Simulation summary

Within DFT (PBEsol), La replacing Y (La_Y) in Y₃Sc₂Sb₃ (yttrium scandium antimonide) (space group P6₃/mcm, #193) (with 5.56% lanthanum) is found to have a density of electronic states g(E) within roughly 0.4 eV on either side of the Fermi level of 0.822 states/eV per atom.

A neutral Pd vacancy (V_Pd) in PdCu intermetallic (space group R-3m, #166) (supercell size: 32 atoms) was studied in r2SCAN meta-GGA, where its density of electronic states g(E) within roughly 0.4 eV on either side of the Fermi level equals 0.506 states/eV per atom.

A neutral B vacancy (V_B) in Fe₂YBSi (space group I4mm, #107) (supercell size: 25 atoms) was studied in r2SCAN meta-GGA, where its density of electronic states g(E) within roughly 0.4 eV on either side of the Fermi level equals 0.547 states/eV per atom, its spin polarisation of the electronic states near the Fermi level equals -2.11 %, its net μ_spin per cell equals 21.86 μ_B and its largest local spin magnetic moment μ_spin equals 2.459 μ_B.

Ti substituting for Y (site 2 of 2) in CaY2ZrP4 (space group P2/m) (1 in 8) was studied in DFT-LDA, where its density of electronic states g(E) within roughly 0.4 eV on either side of the Fermi level equals 0.191 states/eV per atom.

Within DFT (PBEsol), a neutral Ca-on-Y antisite in SrCa2YPt (space group P4/mmm) (30-atom cell) (remark: doubtful: it relaxed to a cell whose proportions differ from the given one's by over 8%) is found to have a density of electronic states g(E) within roughly 0.4 eV on either side of the Fermi level of 0.767 states/eV per atom.

Within r2SCAN meta-GGA, Ca replacing Mg (Ca_Mg) (11-fold site) in BaMg₆Ag₄ intermetallic (space group P-6m2, #187) (substituted fraction x = 1/18) is found to have a density of electronic states g(E) within roughly 0.4 eV on either side of the Fermi level of 0.511 states/eV per atom.

Within r2SCAN-L, La replacing Ti (La_Ti) in CsCl-type RuTi (with 12.5% lanthanum) is found to have a density of electronic states g(E) within roughly 0.4 eV on either side of the Fermi level of 0.421 states/eV per atom.

A neutral S vacancy (V_S) (next to 4 Cd and 2 Mg) in Cd₂Mg₂S₃Se (space group Cmmm, #65) (supercell size: 32 atoms) was studied in DFT (PBEsol), where its density of electronic states g(E) within roughly 0.4 eV on either side of the Fermi level equals 0.046 states/eV per atom.

Within r2SCAN+D3(BJ), Y replacing Hf (Y_Hf) (next to 3 S and 3 Se) in Hf₄S₄SeTe₃ (space group P3m1, #156) (substituted fraction x = 1/12) is found to have a density of electronic states g(E) within roughly 0.4 eV on either side of the Fermi level of 0.183 states/eV per atom.

Sn substituting for In (site 1 of 2) in Au2In2BiSb (space group P-4m2) (12.5% Sn) was studied in r2SCAN meta-GGA, where its density of electronic states g(E) within roughly 0.4 eV on either side of the Fermi level equals 0.389 states/eV per atom.

Mo substituting for Sc (14-fold site) in Sc5Ge3 (space group Fmmm) (1 in 20) was studied in DFT-LDA, where its density of electronic states g(E) within roughly 0.4 eV on either side of the Fermi level equals 1.031 states/eV per atom.

Within vdW-DF-cx, a neutral Mo vacancy (site 1 of 3) in TiMo3Se5Te3 (space group P1) (24-atom cell) is found to have a density of electronic states g(E) within roughly 0.4 eV on either side of the Fermi level of 0.673 states/eV per atom.